AlMo3O6 (space group P321) by r2SCAN meta-GGA → E_form -2.20 eV/atom
ZnBe3Mo4N8 (space group R3m) by r2SCAN meta-GGA → total magnetic moment per atom 0.00 μB per atom
BaSc2Sn3 (space group P-1) by r2SCAN meta-GGA (remark: the magnetic order is undecided) → total magnetic moment per atom 0.00 μB per atom
CaAlSi4N7 (space group P63mc) by HSE06 hybrid DFT → calculated energy gap 3.48 eV
KCu2Ni2S3 (space group Pmm2) by r2SCAN meta-GGA → density ρ 4.70 g cm⁻³, energy relative to competing phases 107 meV atom⁻¹, cohesive energy of the solid 3.84 eV/atom, DOS at E_F 0.41 per eV per atom
vanadium trifluoride (space group R-3c) by r2SCAN+U+rVV10 → E_form -3.19 eV/atom [experimental value: formation enthalpy -1297 kJ/mol (298.15 K)]
Heusler Co2FeIn (space group Fm-3m), (110) surface by r2SCAN meta-GGA → surface energy per unit area 1.70 J m⁻²
famatinite Ga0.75Al0.25As, light: sun, lifetime: 1, gap: HSE06, bands: semilocal by a photovoltaic cell's simulation (drift-diffusion, with HSE06's gap and AMSET on r2SCAN's bands) → PCE under solar illumination 19.1 %, open-circuit voltage (V_OC) in sunlight 0.97 V, J_sc/P_in under sunlight 242 mA/W, FF (solar illumination) 82 %
Ca2La3Ge5 (space group P21/c) by r2SCAN meta-GGA → E_form -0.86 eV/atom
Rh2FeIn (space group P4/mmm) by r2SCAN meta-GGA → shear modulus 73 GPa, tensile modulus 195 GPa
ordered In0.75Al0.25Bi (space group P-43m) by GGA-PBEsol → average volume per atom 36.4 Å^3/atom
ZnNiRuO4 (space group Imma) by r2SCAN+U → total magnetic moment per atom 0.00 μB per atom